HSE06 on r2SCAN geometries run on low-density non-crystalline InGaZnO4 (mass density 4.75 g/cm³), O atom (bonded to 3 Zn at 1.84 to 1.96 Å), defect-free, quenched sample 6 (remark: such values missed their lab check; a learned potential made the glass) finished: C_Q(¹⁷O) = 4.80 MHz
CCSD(T)//ωB97X-D3(BJ) run on gaseous CrF4, name: chromium tetrafluoride (remark: not checked against measurements; a large triples correction) finished: IP_vert = 12.09 eV, adiabatic IE = 11.85 eV, vertical electron affinity (VEA) = 2.25 eV, adiabatic electron affinity = 3.43 eV, vertical electron detachment energy of the anion = 4.63 eV
PBEsol on rescaled r2SCAN geometries run on Ag (No. 225), pair of substitutional Ga and In atoms on the Ag sublattice, 108-site supercell, 4.14 Å apart, on lattice sites 4.11 Å apart, sharing 4 host neighbours (remark: the same calculation in r2SCAN missed its lab check on indium's pairs in Cu and Ag; may not be converged with the k-mesh) finished: E_bind (> 0 attractive, < 0 repulsive) = -0.050 eV
PBE0-D3(BJ)//ωB97X-D3(BJ) run on gas-phase dissociative electron attachment e⁻ + RhCp(CO)(PMe3) → RhCp(PMe3)⁻ + CO (remark: not checked against measurements) finished: thermodynamic energy threshold E_thr at 0 K = 2.00 eV
rev-vdW-DF2 run on scission of chemisorbed SiHI2 into adsorbed SiHI and adsorbed I on CsCl-type RuSi(110) with Ru/Si termination (remark: not checked against measurements) finished: ΔrE for separately adsorbed species = 0.07 eV
dielectric-dependent range-separated hybrid r2SCAN run on free-standing monolayer 1T-HfS2 (remark: such values missed their lab check) finished: E_VBM vs. vacuum = -7.50 eV
HSE06 (relaxed in HSE06) run on nitrogen substituting for oxygen in amorphous indium gallium zinc oxide (In:Ga:Zn = 1:4:1), at an O site originally bonded to Ga at 1.81 Å, Ga at 1.87 Å, Zn at 1.94 Å (remark: a learned potential made the glass; not checked against measurements, and a related check on crystals missed; one site in one model) finished: effective correlation energy U = 0.13 eV
r2SCAN+rVV10 run on wurtzite AlN alloyed with Be at 2.08% of the metal sites and O at 2.08% of the non-metal sites, stress-free, one quasi-random Al47BeN47O cell (remark: the same calculation in HSE06 missed its lab check) finished: computed bandgap (counting any defect levels) = 4.86 eV
r2SCAN run on monoclinic HfO2, point defect Re_Hf (remark: the spin is unsure) finished: on-site magnetic moment of Re in the +2 charge state, integrated over the PAW sphere = 0.82 μB, on-site magnetic moment of Re in the +1 charge state, integrated over the PAW sphere = 1.62 μB, on-site magnetic moment of Re in the 0 charge state, integrated over the PAW sphere = 2.50 μB, on-site magnetic moment of Re in the -1 charge state, integrated over the PAW sphere = 1.74 μB
scalar-relativistic r2SCAN run on pair of neutral Fe and Pd atoms in vacuum, lowest electronic state found, classical scattering by the repulsive part of the potential, by centre-of-mass energy (remark: not checked against measurements) finished: σMT(E = 100 eV) = 3.85 Å², σMT(E = 300 eV) = 2.44 Å², σMT(E = 1000 eV) = 1.38 Å², σMT(E = 3000 eV) = 0.746 Å²
transition-state theory on HSE06-D3(BJ)//r2SCAN+rVV10 run on β-Si3N4(0001) with 6.0 OH/nm² and 6.0 NH/nm², reaction N-H* + Hf(NMe2)4 → N-Hf(NMe2)3* + HNMe2 (Hf(NMe2)4 = tetrakis(dimethylamido)hafnium) at a full inhibitor layer of (dimethylamino)trimethylsilane (bound by SiMe3(NMe2) + H* → SiC3H9* + C2H7N; 2.0 per nm²), 1.50 nm² cell, gas at 10 Pa (remark: not checked against measurements; from a constrained structure, not a true saddle; the slab has a lower form; with estimated vibrations) finished: log10 of the rate constant from the adsorbed state in s⁻¹ at 250 °C = -44.1
ωB97M(2)//PBE0-D3(BJ) run on gas-phase reaction [SbI3]2 → 2 SbI3 (remark: not checked against measurements; the dimer is a loose pair) finished: ΔH_diss(298 K) = 33.4 kJ mol⁻¹